Computed values

WAs (Pnma), on the lattice of WP | PBEsol | mean density of states in a window of roughly ±0.2 eV centred on E_F: 0.368 states/eV per atom | G_H: 137.0 GPa | VRH Young's modulus: 362.7 GPa | Voigt-Reuss-Hill Poisson ratio ν_VRH: 0.324 | longitudinal sound speed in the polycrystalline material: 5.912 km/s | shear sound speed (polycrystalline): 3.017 km/s
Ti4WCu3 (P4/mmm), -1.5% biaxial strain in the (100) plane | PBEsol | mean density of states in a window of roughly ±0.2 eV centred on E_F: 1.043 states/eV per atom | spin polarization near E_F: -0.32 % | highest spin magnetic moment among all atomic sites: 0.467 μB | energy relative to the unstrained structure: 3.409 meV per atom | average of the two in-plane principal stresses (tension taken as positive): -2.148 GPa
SrVSb2 (R-3m), at the lattice parameters of SrZrSb2 | mBEEF | mean density of states in a window of roughly ±0.2 eV centred on E_F: 0.538 states/eV per atom | average Fermi velocity: 3.856 10⁵ m/s | spin polarization near E_F: 44.37 % | highest spin magnetic moment among all atomic sites: 2.006 μB
CaMgSb (I4/mmm), -1% uniaxial strain along [001] | optB88-vdW | mean density of states in a window of roughly ±0.2 eV centred on E_F: 0.228 states/eV per atom
ZrNbMo2N4 (P-3m1) | MACE-MPA-0 (machine-learned potential) | V/N: 10.9 Å3/atom
tungsten tetraboride (Immm), shear strain of +3.38% between the [100] and [010] directions | PBEsol | mean density of states in a window of roughly ±0.2 eV centred on E_F: 0.084 states/eV per atom | energy relative to the unstrained structure: 9.146 meV per atom | shearing stress: 10.24 GPa
Co2WAl2 (I4/mmm) | LDA | formation energy per atom: 0.22 eV/atom
Zn4ScAlO7 (P63/mmc) | LDA (remark: doubtful: it includes the strain energy of another functional's geometry) | formation energy per atom: -2.43 eV/atom
Zr4PtCu (I422), (100)-plane biaxial strain: -1% | EAM (force field) | V/N: 19.5 Å3/atom
H2CdF4 (C2/m), at a pressure of 2.5 GPa | DSH | theoretical direct band gap: 10.53 eV
La2Fe4RhB4 (Fmmm) | LDA (remark: doubtful: it includes the strain energy of another functional's geometry) | formation energy per atom: -0.47 eV/atom
Sn2Si4GeC (Pm) | r²SCAN | mean density of states in a window of roughly ±0.2 eV centred on E_F: 0.082 states/eV per atom